First-principles data

Crystal	System	Method	Remark	Result
SiBr$_{3}$CH$_{3}$* → SiBr$_{3}$* + CH$_{3}$* on Si-terminated C54-TiSi$_{2}$(111)	-	r2SCAN+rVV10//rev-vdW-DF2	the same calculation in rev-vdW-DF2 missed its lab check	activation barrier from the adsorbed reactant 2.20 eV; energy of the transition state relative to the gas-phase reactant 1.72 eV
a free-standing (101) film of 6 cation layers cut from rutile (P42/mnm) TiO2	2×1 cell, with 1 NH3 taken up on each face per 50 Å² cell	PBEsol on r2SCAN+rVV10 geometries	not checked against measurements	surface energy (mean of both faces, relative to the crystal and free NH3 at 0 K) 0.7 J/m2; energy change from the bare film (per NH3 taken up, negative if favorable) -1.361 eV
Mo(C$_{6}$H$_{6}$)/Mo(321)	-	rev-vdW-DF2	this method missed its lab check	formation energy (against Mo(s), CH4(g) and H2(g)) 4.28 eV
Ru(0001)-(2×2) with 0.25 ML of O in hcp sites	surface Ru atom (bonded to O and 9 Ru, and to 2 C and Ru of the adsorbate; 1.0 Å below the adsorbate-free surface's top heavy atom; one of 3 alike) beside intact adsorbed tricarbonyl(1,3-cyclohexadiene)ruthenium, adsorption density 0.99 nm⁻²	RPBE ΔSCF on r2SCAN+rVV10 geometries	its lab check passed, but had no case like this	core-level Ru 3d5/2 binding energy (from the Fermi level, calibrated to one measured line) 280.21 eV; core-level Ru 3d5/2 binding-energy shift (relative to the substrate's own line) 0.21 eV